Computed values

When a neutral missing O atom (site 8 of 8) in Zn2InAl3O8 (#1) (supercell size: 28 atoms, reference: pure elements) is calculated with PBE, the formation enthalpy is 3.95 eV.